Crystal & Space group & Case & Functional & Remark & Result \\
\hline
3C-SiC & - & H interstitial, 3C polytype, charge 0, spin 1/2, about Cs symmetry, nucleus: Si with 1 H at 1.66 Å and 3 C at 1.82 Å, with the most spin & DD-PBE0 on HSE06 geometries & this charge is never the stable one; the cell is far too small for this state & net spin on the atom (in its Voronoi cell) 0.117 electrons \\
Al(N(CH$_3$)$_2$)2Cl adsorbate on the (110) face of RhAl terminated by aluminum and rhodium & - & - & rev-vdW-DF2 & this method missed its lab check on binding energies & harmonic free energy of adsorption at 10 Pa (200 °C) -1.19 eV; harmonic free energy of adsorption at 10 Pa (300 °C) -0.87 eV; harmonic free energy of adsorption at 10 Pa (400 °C) -0.56 eV \\
gas-phase dissociation n-C5H12⁺ → CH3CHCH2CH2CH3 + H⁺ & - & parent molecule: pentane & ωB97M-V//ωB97X-D3(BJ) & not checked against measurements & dissociation energy at 0 K 7.60 eV \\
the aqueous reaction H2O + Zn(OH)(OGa(OH)2(H2O))(H2O)2 → Ga(OH)3(H2O) + Zn(OH)2(H2O)2 & - & undissociated molecules at 1 mol/L in pure water, no explicit solvent & r²SCAN-D4/SMD//B3LYP-D4 & checked against only a few measurements & Gibbs energy of reaction at 25 °C 71.0 kJ/mol \\
O-vacancy defect in amorphous In$_2$O$_3$ & - & 180-atom supercell, sample 3 & HSE06 + transition-state theory with r²SCAN prefactors & a learned potential made the glass; not checked against measurements & log10 of the defect's diffusivity in cm²/s (charge +2, at 100 °C) -17.3; log10 of the defect's diffusivity in cm²/s (charge +2, at 200 °C) -14.1; log10 of the defect's diffusivity in cm²/s (charge +2, at 300 °C) -12.0; log10 of the defect's diffusivity in cm²/s (charge +2, at 400 °C) -10.5 \\
monoclinic HfO2 & P21/c & Zr on Hf's site next to a vacancy of O, on the O site with 3 Hf neighbours at a mean 2.08 Å, net spin 1 μB at charge +1 and 0 μB at charge 0, in a metastable form at charge 0 & r²SCAN + one-dimensional multiphonon theory with HSE06 coupling & other routes probably dominate; such values missed their lab check badly, and real capture can be far faster & direct multiphonon capture cross-section at 300 K (electron capture at charge +1) 9e-16 cm² \\
Al & Fm-3m & Mn on a lattice site & r²SCAN + defect scattering theory & the functionals differ widely & residual resistivity in the dilute limit 3.68 μΩ cm per at.% \\
reaction (1/4) Nb$_4$Cl$_{16}$F$_4$(cr) → NbCl$_4$F(g) & - & crystalline molecular solid, P-1 symmetry, primitive-cell Z = 1 & PBE0-D4//rev-vdW-DF2 & the same calculation in rev-vdW-DF2 missed its lab check on differences between like compounds & static sublimation energy (no vibrations) 85.6 kJ/mol; sublimation enthalpy at 298 K 81.1 kJ/mol \\
am-InGaZnO$_4$ & - & Zn atom (neighbours O at 1.90, 1.91, 1.99 and 2.03 Å; nearest metal Zn at 2.86 Å; 4.37 Å from the defect) at an O vacancy holding two H (charge +1; as two H on metals; the missing O was bonded to 3 In and 1 Zn; nearest metals Zn at 1.7 Å, In at 2.3 Å, In at 2.3 Å, In at 2.5 Å and Zn at 3.0 Å) & r2SCAN meta-GGA & a learned potential made the glass; the structure isn't a minimum in HSE06; this form is never the stable one in HSE06 & net s spin on the atom (in its PAW sphere) 0.001 electrons; net p spin on the atom (in its PAW sphere) 0.003 electrons; net d spin on the atom (in its PAW sphere) 0.004 electrons \\
conversion of adsorbed CH$_2$CH and adsorbed oxygen into adsorbed CH$_2$C and adsorbed OH on Ru(0001) & - & - & rev-vdW-DF2 & - & C-H distance in the transition state (breaking bond) 1.50 Å; H-O distance in the transition state (forming bond) 1.31 Å; magnitude of the transition state's imaginary frequency (rigid slab) 1547 cm-1; net Bader charge on the adsorbate in the transition state -1.12 e; zero-point correction to the forward barrier -0.12 eV \\
adsorbate-free Mo(110) & - & C atom (bonded to 3 H and C) of intact adsorbed BuNH2, at a coverage of 0.89/nm² & PBEsol ΔSCF on r²SCAN+rVV10 geometries & not checked against measurements; the hole is probably overscreened in this small cell & core-level C 1s binding-energy shift (relative to C bonded to 3 H and C in gaseous BuNH2, after adding the adsorbate-free surface's work function) -0.99 eV \\
TiN & Fm-3m & platinum on the titanium sublattice at the γ$_{us}$ configuration for (110) slip by 1/2[1-10] & r2SCAN meta-GGA & - & Bader charge of Pt (on the site nearest the fault plane) 0.15 e; distance from Pt to its nearest atom (on the site nearest the fault plane) 1.968 Å; Bader charge of Pt (far from the fault) 0.17 e; distance from Pt to its nearest atom (far from the fault) 2.013 Å; relaxation volume (far from the fault) 7.6 Å³ \\